r²SCAN+rVV10 with HSE06 band edges run on orthorhombic SiS2(010) deposited on trigonal MgAl2C2(0001) finished: band offset VBM(SiS2) − VBM(MgAl2C2) = -2.90 eV, band offset CBM(SiS2) − CBM(MgAl2C2) = -1.55 eV
r²SCAN+rVV10 with HSE06 band edges run on hexagonal Al5C3N(0001) deposited on cubic GeTe(100) finished: band offset VBM(Al5C3N) − VBM(GeTe) = -1.14 eV, band offset CBM(Al5C3N) − CBM(GeTe) = 0.877 eV
r²SCAN+rVV10 with HSE06 band edges run on half-Heusler LiZnP(110) deposited on orthorhombic Sr2In2O5(100) finished: band offset VBM(LiZnP) − VBM(Sr2In2O5) = 0.762 eV, band offset CBM(LiZnP) − CBM(Sr2In2O5) = 0.316 eV
r²SCAN+rVV10 with HSE06 band edges run on hexagonal MoSe2(0001) deposited on hexagonal MgTe(10-10) finished: band offset VBM(MoSe2) − VBM(MgTe) = 0.343 eV, band offset CBM(MoSe2) − CBM(MgTe) = -1.37 eV
r²SCAN+rVV10 with HSE06 band edges run on P63/mmc MoS2(0001) on Pnma BeAl2O4(100) finished: band offset VBM(MoS2) − VBM(BeAl2O4) = 0.772 eV, band offset CBM(MoS2) − CBM(BeAl2O4) = -6.19 eV
r²SCAN+rVV10 with HSE06 band edges run on I-42m Ag2BaGeS4(100) on F-43m BeTe(111)B finished: band offset VBM(Ag2BaGeS4) − VBM(BeTe) = -0.614 eV, band offset CBM(Ag2BaGeS4) − CBM(BeTe) = -1.37 eV
r²SCAN+rVV10 with HSE06 band edges run on P-3m1 AgScSe2(10-10) on P63/mmc WSe2(0001) finished: band offset VBM(AgScSe2) − VBM(WSe2) = -0.647 eV, band offset CBM(AgScSe2) − CBM(WSe2) = -0.712 eV
r²SCAN+rVV10 with HSE06 band edges run on zinc-blende BeTe(100) deposited on tetragonal ZnP2(001) finished: band offset VBM(BeTe) − VBM(ZnP2) = 0.813 eV, band offset CBM(BeTe) − CBM(ZnP2) = 1.07 eV
r²SCAN+rVV10 with HSE06 band edges run on monoclinic Al2O3(100) deposited on cubic NaBr(100) finished: band offset VBM(Al2O3) − VBM(NaBr) = -0.793 eV, band offset CBM(Al2O3) − CBM(NaBr) = 0.507 eV
r²SCAN+rVV10 with HSE06 band edges run on orthorhombic BaGeO3(001) deposited on trigonal Te(10-10) finished: band offset VBM(BaGeO3) − VBM(Te) = -3.05 eV, band offset CBM(BaGeO3) − CBM(Te) = 2.05 eV
r²SCAN+rVV10 with HSE06 band edges run on antifluorite Li2O(111) deposited on orthorhombic CaSc2O4(100) finished: band offset VBM(Li2O) − VBM(CaSc2O4) = -0.703 eV, band offset CBM(Li2O) − CBM(CaSc2O4) = 0.768 eV
r²SCAN+rVV10 with HSE06 band edges run on hexagonal GaN(11-20) deposited on TiO2(112) (I41/amd) finished: band offset VBM(GaN) − VBM(TiO2) = 1.26 eV, band offset CBM(GaN) − CBM(TiO2) = 0.863 eV; vs expt.: the interface of GaN with TiO2: valence band offset 0.09 eV (GaN's edge is the higher, oxidised Ti film, XPS), conduction band offset 0.34 eV (GaN's edge is the higher, oxidised Ti film, XPS)